DFT results

According to ωB97X-D3(BJ), gaseous GeCl(OEt)⁺ (doublet, cation of: chloro(ethoxo)germanium) has a Ge–Cl distance of 2.076 angstrom, a Ge–O distance of 1.711 angstrom and a Cl–Ge–O valence angle of 114 °.

According to DFT (r2SCAN), the (H$_\text{i}$–Al$_\text{Ge}$) defect complex in germanium (at the measured lattice, charge 0, atom: Ge with 1 Al at 2.41 Å and 3 Ge at 2.43 to 2.44 Å, 2.4 Å from the defect) has a ground-state partial charge on germanium from Bader analysis of -0.54 e and a defect-induced change in the Bader charge on germanium of -0.54 e.

According to rev-vdW-DF2, the transition state for O penetration into the Al-terminated Al$_3$Ti(110) surface (the most weakly bound atom of an adsorbed layer of 10.0 O atoms/nm² (7 per cell), with the others left on the surface, between its most stable site up to 2.15 Å deep and that 2.15 to 5 Å deep) (remark: the layer reconstructs the surface, and other reconstructions may be lower; rough, as the saddle is mainly a motion of other atoms) has a ν$_⊥$(O) (lower of two modes perpendicular to the path, fixed host) of 333 cm⁻¹ and a higher of the two O vibrational frequencies perpendicular to the path (host atoms fixed) of 383 cm⁻¹.

At the DFT (r2SCAN) level, C$_\text{i}$ migration in dinickel silicide in Pnma (remark: not checked against measurements) shows a diffusion barrier along [010] without ZPE correction of 0.90 eV and a ZPE-corrected diffusion barrier along [010] of 0.86 eV.